Compound  Case  Method  Remark  Result
F/TiN(111) (1 ML, adsorbed at the next-layer N sites)  reaction F* + MoCl5 → Cl* + MoFCl4, 0.93 nm² slab cell, gas phase at 10 Pa  transition-state theory on rev-vdW-DF2//r2SCAN+rVV10  this method missed its lab check on sticking probabilities; an approximate top, which may be no true saddle; with estimated vibrations  log10 of the site-normalized net reaction rate in s⁻¹ at 150 °C, with competing channels neglected -10.0; log10 of the site-normalized net reaction rate in s⁻¹ at 250 °C, with competing channels neglected -8.4; log10 of the site-normalized net reaction rate in s⁻¹ at 350 °C, with competing channels neglected -7.2; log10 of the site-normalized net reaction rate in s⁻¹ at 450 °C, with competing channels neglected -6.3
non-crystalline HfO2 with 6.7 surface OH groups per square nanometer  reaction O-[C5H10F3Si]* + Hf(NMe2)4 → O-Hf(NMe2)3* + [C5H10F3Si]NMe2 (Hf(NMe2)4 = tetrakis(dimethylamido)hafnium) at a full inhibitor layer of (dimethylamino)dimethyl(3,3,3-trifluoropropyl)silane (bound by SiMe2(C2H4CF3)(NMe2) + H* → SiC5H10F3* + C2H7N; 1.7 per nm²), less one molecule per cell,, A = 1.19 nm² per cell  optB88-vdW//r2SCAN+rVV10  not checked against measurements; one patch of a glass that a learned potential made  energy of the adsorbed products relative to the separated reactants -1.53 eV